DFT results

formula, symmetry, system, method, remark, result
ordered Ga0.125Al0.875N, "Cm, no. 8", "interstitial silver atom, ordered structure, atoms exchanged with the bulk elements", HSE, a lower state may be missing; not checked against measurements, formation energy with the Fermi level at midgap 7.57 eV; thermodynamically stable charge state at E_F = E_VBM + E_g/2 1 e; formation energy at the VBM for charge state +2 4.54 eV; formation energy at the VBM for charge state +1 4.95 eV; formation energy at the VBM for charge state -1 13.84 eV
ordered ZnSe0.25S0.75, "P-43m, no. 215", "substitutional iridium impurity at the zinc site, ordered structure, atoms exchanged with the bulk elements", rev-vdW-DF2 with HSE06 band edges, not checked against measurements, formation energy with the Fermi level at midgap 3.86 eV; thermodynamically stable charge state at E_F = E_VBM + E_g/2 0.00 e
Ga3AlP4, P-43m, "Bi on Ga's site, an ordered alloy, with the pure elements as reservoirs", HSE, not checked against measurements, formation energy with the Fermi level at midgap 3.19 eV; thermodynamically stable charge state at E_F = E_VBM + E_g/2 0.00 e; formation energy at the VBM for charge state +2 1.49 eV; formation energy at the VBM for charge state +1 2.07 eV; formation energy at the VBM for charge state 0 3.19 eV
zircon-type ZrSiO4, -, "interstitial boron atom, chemical potentials referenced to the elemental phases", r2SCAN with HSE06 band edges, a lower state may be missing; an unsure finite-size correction; not checked against measurements, formation energy with the Fermi level at midgap 1.42 eV; thermodynamically stable charge state at E_F = E_VBM + E_g/2 3 e